Simulation summary

compound, symmetry, functional, magnetic moment [μB per atom]
Co4RhAl5, P4/mmm, DFT-r2SCAN, 0.00
Mn2CoInC, P4/mmm, DFT-r2SCAN, 1.54
Na3Sr2UTe6, C2/m, r2SCAN+rVV10, 0.00
Zr3CuZn8, R3m, DFT-r2SCAN, 0.16
ordered ZrVGe0.5Si0.5, P4mm, DFT-r2SCAN, 0.00
CaN2, C2/c, DFT-r2SCAN, 0.00
Pa2CTe2, C2/m, DFT-r2SCAN, 0.00
MnSn3Br8, R-3m, r2SCAN+U+rVV10, 0.00
La3MgCo8, R3m, DFT-r2SCAN, 0.24
RbGd(NH2)4, C2/c, DFT-r2SCAN, 0.00
Zr5Fe4Rh, P4/mmm, DFT-r2SCAN, 0.32
AgCuPO4, I-4, DFT-r2SCAN, 0.00
Y12Co6Pd, Im-3, DFT-r2SCAN, 0.02
MgVRh2, P4/mmm, DFT-r2SCAN, 0.00
Pb2Ni(PO4)2, P2_1/c, r2SCAN+U, 0.00
Y5Mg4, P6_3/mcm, DFT-r2SCAN, 0.00